Computed values

[r²SCAN + SOC] Mg2Sn3O8 (P63mc), electrons: S (300 K, doping 1e+18 cm⁻³) = -342 μV K⁻¹, S (300 K, doping 1e+19 cm⁻³) = -159 μV K⁻¹, S (300 K, doping 1e+20 cm⁻³) = -43 μV K⁻¹
[HSE06 + SOC] Ba2LaAg5S6 (C2/m), electrons: S (300 K, doping 1e+18 cm⁻³) = -468 μV K⁻¹, S (300 K, doping 1e+19 cm⁻³) = -274 μV K⁻¹, S (300 K, doping 1e+20 cm⁻³) = -105 μV K⁻¹, S (300 K, doping 1e+21 cm⁻³) = -16 μV K⁻¹
[r²SCAN + SOC] Bi2Te2O7 (C2/m), holes: S (300 K, doping 1e+18 cm⁻³) = 656 μV K⁻¹, S (300 K, doping 1e+19 cm⁻³) = 458 μV K⁻¹, S (300 K, doping 1e+20 cm⁻³) = 261 μV K⁻¹, S (300 K, doping 1e+21 cm⁻³) = 79 μV K⁻¹
[r²SCAN + SOC] Li2SiF6 (P321), holes (remark: The holes are so heavy that they may hop rather than move in bands, which the calculation assumes): S (300 K, doping 1e+18 cm⁻³) = 847 μV K⁻¹, S (300 K, doping 1e+19 cm⁻³) = 649 μV K⁻¹, S (300 K, doping 1e+20 cm⁻³) = 450 μV K⁻¹, S (300 K, doping 1e+21 cm⁻³) = 253 μV K⁻¹
[r²SCAN + SOC] sibirskite (CaBO2(OH)), holes: S (300 K, doping 1e+18 cm⁻³) = 726 μV K⁻¹, S (300 K, doping 1e+19 cm⁻³) = 528 μV K⁻¹, S (300 K, doping 1e+20 cm⁻³) = 331 μV K⁻¹, S (300 K, doping 1e+21 cm⁻³) = 149 μV K⁻¹
[r²SCAN + SOC] BaH2SiP4O14 (P-1), electrons: S (300 K, doping 1e+18 cm⁻³) = -416 μV K⁻¹, S (300 K, doping 1e+19 cm⁻³) = -224 μV K⁻¹, S (300 K, doping 1e+20 cm⁻³) = -75 μV K⁻¹
[r²SCAN + SOC] Ag2BeSiTe4 (I-4), electrons: S (300 K, doping 1e+18 cm⁻³) = -424 μV K⁻¹, S (300 K, doping 1e+19 cm⁻³) = -232 μV K⁻¹, S (300 K, doping 1e+20 cm⁻³) = -84 μV K⁻¹, S (300 K, doping 1e+21 cm⁻³) = -38 μV K⁻¹
[HSE06 + SOC] ordered ZnGeAs0.5P1.5 (C2), electrons: S (300 K, doping 1e+18 cm⁻³) = -518 μV K⁻¹, S (300 K, doping 1e+19 cm⁻³) = -323 μV K⁻¹, S (300 K, doping 1e+20 cm⁻³) = -154 μV K⁻¹, S (300 K, doping 1e+21 cm⁻³) = -56 μV K⁻¹
[r²SCAN + SOC] Ba2InSbS5 (Cmc21), holes: S (300 K, doping 1e+18 cm⁻³) = 555 μV K⁻¹, S (300 K, doping 1e+19 cm⁻³) = 359 μV K⁻¹, S (300 K, doping 1e+20 cm⁻³) = 177 μV K⁻¹, S (300 K, doping 1e+21 cm⁻³) = 39 μV K⁻¹
[r²SCAN + SOC] Cu3SbSe4 (I-42m), holes (remark: The undoped crystal's own electrons and holes change the coefficient by 10 μV/K or more up to 10²¹ per cm³ at 300 K, up to 10²¹ at 600 K and up to 10²¹ at 900 K, and the second set's often at heavier doping and lower temperature too. Those values hang on the overlap, and on giving electrons and holes the same relaxation time. r2SCAN can close a real gap. HSE06 gives these bands no gap): S (300 K, doping 1e+18 cm⁻³) = 22 μV K⁻¹, S (300 K, doping 1e+19 cm⁻³) = 22 μV K⁻¹, S (300 K, doping 1e+20 cm⁻³) = 22 μV K⁻¹, S (300 K, doping 1e+21 cm⁻³) = 23 μV K⁻¹
[HSE06 + SOC] ferroelectric CsH2AsO4, electrons: S (300 K, doping 1e+18 cm⁻³) = -401 μV K⁻¹, S (300 K, doping 1e+19 cm⁻³) = -211 μV K⁻¹, S (300 K, doping 1e+20 cm⁻³) = -67 μV K⁻¹
[HSE06 + SOC] PdSeO3 (C2/m), holes: S (300 K, doping 1e+18 cm⁻³) = 650 μV K⁻¹, S (300 K, doping 1e+19 cm⁻³) = 452 μV K⁻¹, S (300 K, doping 1e+20 cm⁻³) = 255 μV K⁻¹, S (300 K, doping 1e+21 cm⁻³) = 73 μV K⁻¹
[HSE06 + SOC] LiSr2ReO6 (I4/m), holes: S (300 K, doping 1e+18 cm⁻³) = 770 μV K⁻¹, S (300 K, doping 1e+19 cm⁻³) = 571 μV K⁻¹, S (300 K, doping 1e+20 cm⁻³) = 373 μV K⁻¹, S (300 K, doping 1e+21 cm⁻³) = 179 μV K⁻¹
[HSE06 + SOC] TaON (C2/m), electrons: S (300 K, doping 1e+18 cm⁻³) = -601 μV K⁻¹, S (300 K, doping 1e+19 cm⁻³) = -404 μV K⁻¹, S (300 K, doping 1e+20 cm⁻³) = -215 μV K⁻¹, S (300 K, doping 1e+21 cm⁻³) = -65 μV K⁻¹
[HSE06 + SOC] AgScF4 (P21/c), electrons: S (300 K, doping 1e+18 cm⁻³) = -435 μV K⁻¹, S (300 K, doping 1e+19 cm⁻³) = -242 μV K⁻¹, S (300 K, doping 1e+20 cm⁻³) = -85 μV K⁻¹
[HSE06 + SOC] ThSe3 (P21/m), holes: S (300 K, doping 1e+18 cm⁻³) = 680 μV K⁻¹, S (300 K, doping 1e+19 cm⁻³) = 482 μV K⁻¹, S (300 K, doping 1e+20 cm⁻³) = 284 μV K⁻¹, S (300 K, doping 1e+21 cm⁻³) = 94 μV K⁻¹
[r²SCAN + SOC] SrAg2SnSe2S2 (C2), electrons (remark: The undoped crystal's own electrons and holes change the coefficient by 10 μV/K or more up to 10¹⁸ per cm³ at 600 K and up to 10¹⁹ at 900 K, and the second set's often at heavier doping and lower temperature too. Those values hang on the gap, and on giving electrons and holes the same relaxation time. r2SCAN usually makes a gap too narrow. HSE06 gives these bands a gap of 0.83 eV): S (300 K, doping 1e+18 cm⁻³) = -338 μV K⁻¹, S (300 K, doping 1e+19 cm⁻³) = -156 μV K⁻¹, S (300 K, doping 1e+20 cm⁻³) = -43 μV K⁻¹
[r²SCAN + SOC] NH4Be2(BO3)F2 (R3), electrons: S (300 K, doping 1e+18 cm⁻³) = -422 μV K⁻¹, S (300 K, doping 1e+19 cm⁻³) = -230 μV K⁻¹, S (300 K, doping 1e+20 cm⁻³) = -78 μV K⁻¹
[r²SCAN + SOC] Ag2SiTe3 (Cmc21), holes (remark: The undoped crystal's own electrons and holes change the coefficient by 10 μV/K or more up to 10¹⁹ per cm³ at 900 K, and the second set's often at heavier doping and lower temperature too. Those values hang on the gap, and on giving electrons and holes the same relaxation time. r2SCAN usually makes a gap too narrow. HSE06 gives these bands a gap of 1.12 eV): S (300 K, doping 1e+18 cm⁻³) = 448 μV K⁻¹, S (300 K, doping 1e+19 cm⁻³) = 263 μV K⁻¹, S (300 K, doping 1e+20 cm⁻³) = 130 μV K⁻¹, S (300 K, doping 1e+21 cm⁻³) = 41 μV K⁻¹
[HSE06 + SOC] Cu2CdGeSeS3 (Cm), electrons: S (300 K, doping 1e+18 cm⁻³) = -261 μV K⁻¹, S (300 K, doping 1e+19 cm⁻³) = -100 μV K⁻¹, S (300 K, doping 1e+20 cm⁻³) = -28 μV K⁻¹
[r²SCAN + SOC] LiNbO3-type ZnSnO3 (R3c), holes: S (300 K, doping 1e+18 cm⁻³) = 745 μV K⁻¹, S (300 K, doping 1e+19 cm⁻³) = 547 μV K⁻¹, S (300 K, doping 1e+20 cm⁻³) = 351 μV K⁻¹, S (300 K, doping 1e+21 cm⁻³) = 168 μV K⁻¹
[r²SCAN + SOC] tetragonal Ru2Si3 (P-4c2), electrons (remark: The undoped crystal's own electrons and holes change the coefficient by 10 μV/K or more up to 10¹⁸ per cm³ at 600 K and up to 10¹⁹ at 900 K, and the second set's often at heavier doping and lower temperature too. Those values, of which some even have their sign reversed, hang on the gap, and on giving electrons and holes the same relaxation time. HSE06 gives these bands a gap of 0.87 eV): S (300 K, doping 1e+18 cm⁻³) = -557 μV K⁻¹, S (300 K, doping 1e+19 cm⁻³) = -361 μV K⁻¹, S (300 K, doping 1e+20 cm⁻³) = -178 μV K⁻¹, S (300 K, doping 1e+21 cm⁻³) = -73 μV K⁻¹
[r²SCAN + SOC] La2W2O9 (P-1), holes: S (300 K, doping 1e+18 cm⁻³) = 662 μV K⁻¹, S (300 K, doping 1e+19 cm⁻³) = 463 μV K⁻¹, S (300 K, doping 1e+20 cm⁻³) = 267 μV K⁻¹, S (300 K, doping 1e+21 cm⁻³) = 81 μV K⁻¹
[r²SCAN + SOC] AgIn2AsS2 (I-4m2), holes (remark: The undoped crystal's own electrons and holes change the coefficient by 10 μV/K or more up to 10¹⁹ per cm³ at 600 K and up to 10²⁰ at 900 K, and the second set's often at heavier doping and lower temperature too. Those values, of which some even have their sign reversed, hang on the gap, and on giving electrons and holes the same relaxation time. r2SCAN usually makes a gap too narrow. HSE06 gives these bands a gap of 0.77 eV): S (300 K, doping 1e+18 cm⁻³) = 529 μV K⁻¹, S (300 K, doping 1e+19 cm⁻³) = 339 μV K⁻¹, S (300 K, doping 1e+20 cm⁻³) = 160 μV K⁻¹, S (300 K, doping 1e+21 cm⁻³) = 55 μV K⁻¹
[HSE06 + SOC] Sb2Te2Se (R3m), holes: S (300 K, doping 1e+18 cm⁻³) = 346 μV K⁻¹, S (300 K, doping 1e+19 cm⁻³) = 207 μV K⁻¹, S (300 K, doping 1e+20 cm⁻³) = 124 μV K⁻¹, S (300 K, doping 1e+21 cm⁻³) = 30 μV K⁻¹
[r²SCAN + SOC] NbIrSn (F-43m), holes (remark: The undoped crystal's own electrons and holes change the coefficient by 10 μV/K or more up to 10¹⁸ per cm³ at 600 K and up to 10¹⁹ at 900 K, and the second set's often at heavier doping and lower temperature too. Those values, of which some even have their sign reversed, hang on the gap, and on giving electrons and holes the same relaxation time. HSE06 gives these bands a gap of 1.24 eV): S (300 K, doping 1e+18 cm⁻³) = 636 μV K⁻¹, S (300 K, doping 1e+19 cm⁻³) = 438 μV K⁻¹, S (300 K, doping 1e+20 cm⁻³) = 249 μV K⁻¹, S (300 K, doping 1e+21 cm⁻³) = 108 μV K⁻¹
[r²SCAN + SOC] ordered Ga0.25Al0.75N (Pmn21), electrons: S (300 K, doping 1e+18 cm⁻³) = -337 μV K⁻¹, S (300 K, doping 1e+19 cm⁻³) = -155 μV K⁻¹, S (300 K, doping 1e+20 cm⁻³) = -43 μV K⁻¹
[HSE06 + SOC] K2CN2 (C2/m), holes: S (300 K, doping 1e+18 cm⁻³) = 746 μV K⁻¹, S (300 K, doping 1e+19 cm⁻³) = 548 μV K⁻¹, S (300 K, doping 1e+20 cm⁻³) = 351 μV K⁻¹, S (300 K, doping 1e+21 cm⁻³) = 160 μV K⁻¹
[r²SCAN + SOC] HoBi2O4Cl (P4/mmm), holes: S (300 K, doping 1e+18 cm⁻³) = 580 μV K⁻¹, S (300 K, doping 1e+19 cm⁻³) = 382 μV K⁻¹, S (300 K, doping 1e+20 cm⁻³) = 195 μV K⁻¹, S (300 K, doping 1e+21 cm⁻³) = 80 μV K⁻¹
[HSE06 + SOC] Ag2MgSnTe4 (I-4), holes: S (300 K, doping 1e+18 cm⁻³) = 441 μV K⁻¹, S (300 K, doping 1e+19 cm⁻³) = 256 μV K⁻¹, S (300 K, doping 1e+20 cm⁻³) = 108 μV K⁻¹, S (300 K, doping 1e+21 cm⁻³) = 34 μV K⁻¹
[r²SCAN + SOC] TlHoS2 (R-3m), electrons: S (300 K, doping 1e+18 cm⁻³) = -611 μV K⁻¹, S (300 K, doping 1e+19 cm⁻³) = -413 μV K⁻¹, S (300 K, doping 1e+20 cm⁻³) = -219 μV K⁻¹, S (300 K, doping 1e+21 cm⁻³) = -65 μV K⁻¹
[HSE06 + SOC] Li2TaO3 (C2/m), electrons: S (300 K, doping 1e+18 cm⁻³) = -636 μV K⁻¹, S (300 K, doping 1e+19 cm⁻³) = -439 μV K⁻¹, S (300 K, doping 1e+20 cm⁻³) = -246 μV K⁻¹, S (300 K, doping 1e+21 cm⁻³) = -83 μV K⁻¹